Calculated properties

Within HISS, interstitial O in amorphous In-Ga oxide (In:Ga = 2:1) (mean over sites, Fermi level at the conduction band minimum, against ½O2) (remark: a learned potential made the glass; not checked against measurements, and a related check on crystals missed) is found to have an E^f (q = 0) of 0.91 eV and an E^f (q = -2) of -1.58 eV.
Within ωB97M-V//ωB97X-D3(BJ), the H-loss channel forming Rh(PF₃)⁻ in DEA to gaseous RhH(PF₃) (remark: not checked against measurements) is found to have an Eth (thermochemical, 0 K) of 1.52 eV.
An O atom (bonded to 3 In at 2.05 to 2.16 Å) in amorphous InGaZnO4 of low density (5.24 g/cm³) (defect-free, quenched sample 3) was studied in LAK on r2SCAN geometries (remark: such values missed their lab check; a learned potential made the glass), where its ¹⁷O C_Q equals 4.65 MHz.
Within B2GP-PLYP-D3(BJ)//ωB97X-D3(BJ), the gas-phase dissociative ionization e⁻ + SiF2(NMe2) → SiF2 + NMe2⁺ + 2 e⁻ (remark: not checked against measurements; a ground state's spin is unsure; the ion is taken intact, though it has a lower isomer) is found to have an Eth (thermochemical, 0 K) of 10.92 eV.